Simulation summary

An O atom (bonded to 2 In, 1 Ga and 1 Zn; 2.53 Å from the defect) at an O vacancy (charge 0; the missing O was bonded to 3 In and 1 Zn; nearest metals Zn at 1.6 Å, In at 1.6 Å, In at 2.3 Å, In at 2.5 Å and Ga at 3.6 Å) in InGaZnO4 in the amorphous state was studied in LAK on r²SCAN geometries (remark: such values missed their lab check; a learned potential made the glass), where its quadrupole coupling C_Q of ¹⁷O equals 2.62 MHz.
Within HSE06 on r²SCAN geometries, an O atom (bonded to 4 Zn; 3.32 Å from the defect) at an O vacancy (charge 0; the missing O was bonded to 1 Ga and 3 Zn; nearest metals Ga at 1.4 Å, Zn at 1.7 Å, Zn at 2.0 Å, Zn at 2.2 Å and In at 2.9 Å) in a-In–Ga–Zn–O with cation ratio In:Ga:Zn = 1:1:2 (remark: such values missed their lab check; a learned potential made the glass) is found to have a quadrupole coupling C_Q of ¹⁷O of -2.06 MHz.